DFT results

* amorphous SiO2 with 4.1 OH per nm², band of the O-H stretch of hydrogen-bonded OH bonded to Si (the 2nd highest in wavenumber of 3 such; one mode per cell) at the reacting site before the step O-H* + O-SiMe2(NMe2)* → (O)2SiMe2* + HNMe2 (earlier: SiMe2(NMe2)2 binds at O-H and loses NMe2 as HNMe2), 1.5 nm² cell: r2SCAN+rVV10 (remark: such values missed their lab check in r2SCAN+rVV10; one small patch, and a learned potential made the glass; rough for a hydrogen-bonded group) anharmonicity-corrected wavenumber (Morse model) 3205 cm-1
* β-Si3N4(0001) functionalized with NH2 at 6.0/nm² and NH at 6.0/nm², band of the antisymmetric N-H stretch of weakly hydrogen-bonded NH2 bonded to Hf and Si (one mode per cell) at the reacting site before the step N-HfCl3* + NH3 → N-HfCl2(NH2)* + HCl (earlier: HfCl4 binds at N-H and loses Cl as HCl), 1.5 nm² cell: r2SCAN+rVV10 (remark: such values missed their lab check in r2SCAN+rVV10; rough for a hydrogen-bonded group) anharmonicity-corrected wavenumber (Morse model) 3397 cm-1
* clean AlN(10-10), band of the free N-H stretch of weakly hydrogen-bonded NH2 bonded to Al and N (one mode per cell) at the reacting site after the step N2H4(g) → N2H3* + H* (at two bonded surface atoms (bare Al and bare N)), 1.2 nm² cell: r2SCAN+rVV10 (remark: the product may have lower forms; rough for a hydrogen-bonded group) anharmonicity-corrected wavenumber (Morse model) 3267 cm-1